First-principles data

We ran r²SCAN on V3WMo (C2/m, No. 12) and found that its DOS at the Fermi level is 1.01 per eV per atom. When Mg6AgIn (P-6m2) is calculated with r²SCAN, the DOS at the Fermi level is 0.29 per eV per atom. We ran r2SCAN+rVV10 on Ba2CrTiSe6 (P-3m1, No. 164) and found that its DOS at the Fermi level is 0.71 per eV per atom. We ran r2SCAN+rVV10 on Ti2IrSe6 (C2/m, No. 12) and found that its DOS at the Fermi level is 0.23 per eV per atom. We ran r²SCAN on Sc3Co3Zn8 (Immm, No. 71) and found that its DOS at the Fermi level is 0.50 per eV per atom. When BaPt2Si (Pnma, No. 62) is calculated with r²SCAN, the DOS at the Fermi level is 0.27 per eV per atom. When La2BiNF (I-4m2, No. 119) is calculated with r²SCAN, the DOS at the Fermi level is 0.17 per eV per atom. We ran r²SCAN on Ta2NbPt (P42/mmc, No. 131) and found that its DOS at the Fermi level is 1.19 per eV per atom. When La2AgSi (Amm2, No. 38) is calculated with r²SCAN, the DOS at the Fermi level is 0.64 per eV per atom. We ran r²SCAN on Y4MgAu (F-43m, No. 216) and found that its DOS at the Fermi level is 1.07 per eV per atom. When PtZn2Ga8 (C2/m) is calculated with r²SCAN, the DOS at the Fermi level is 0.28 per eV per atom. When Ba2Sr6Pd (Fm-3m, No. 225) is calculated with r²SCAN, the DOS at the Fermi level is 0.69 per eV per atom. When SrRh3Ge2 (P6/mmm) is calculated with r²SCAN, the DOS at the Fermi level is 0.32 per eV per atom. When Ca3Ni4Ge4 (Immm, No. 71) is calculated with r²SCAN, the DOS at the Fermi level is 0.54 per eV per atom. When Ti4CSb2N (P-3m1, No. 164) is calculated with r²SCAN, the DOS at the Fermi level is 0.49 per eV per atom. When Sr3Co4Ge4 (I-43m, No. 217) is calculated with r²SCAN, the DOS at the Fermi level is 0.27 per eV per atom. We ran r2SCAN+rVV10 on Sr2LaIr (Amm2, No. 38) and found that its DOS at the Fermi level is 0.51 per eV per atom. We ran r²SCAN on BaSr4InAl5 (P-6m2) and found that its DOS at the Fermi level is 0.59 per eV per atom. When TiVPd (P4/nmm, No. 129) is calculated with r²SCAN, the DOS at the Fermi level is 0.84 per eV per atom. We ran r2SCAN+rVV10 on La4Rh2I (R-3m, No. 166) and found that its DOS at the Fermi level is 0.84 per eV per atom. When Pd7AuP2 (I4/mmm, No. 139) is calculated with r²SCAN, the DOS at the Fermi level is 0.52 per eV per atom. When SrNiPdGa2 (I-4m2) is calculated with r²SCAN, the DOS at the Fermi level is 0.60 per eV per atom. When BaAgSn2Se6 (C2/c, No. 15) is calculated with r2SCAN+rVV10, the DOS at the Fermi level is 0.30 per eV per atom. We ran r²SCAN on Y2Ni3Al9 (C2/c) and found that its DOS at the Fermi level is 0.43 per eV per atom. When V5Ga4 (I4/mmm, No. 139) is calculated with r²SCAN, the DOS at the Fermi level is 0.30 per eV per atom. When Mg2Ga2Sn (P4/mbm, No. 127) is calculated with r²SCAN, the DOS at the Fermi level is 0.35 per eV per atom. When Zr6MnTe2 (P-62m, No. 189) is calculated with r²SCAN, the DOS at the Fermi level is 0.59 per eV per atom. When MoFe3Pt4 (Pmma) is calculated with r²SCAN, the DOS at the Fermi level is 0.48 per eV per atom. When Ag8Zn3Ga2 (C2/m, No. 12) is calculated with r²SCAN, the DOS at the Fermi level is 0.26 per eV per atom. When Ca3ScPd4 (P4/mmm, No. 123) is calculated with r²SCAN, the DOS at the Fermi level is 0.45 per eV per atom. We ran r²SCAN on Au4SnSb (C2/m, No. 12) and found that its DOS at the Fermi level is 0.37 per eV per atom. We ran r²SCAN on Zn2Ga8Al (C2/m) and found that its DOS at the Fermi level is 0.31 per eV per atom.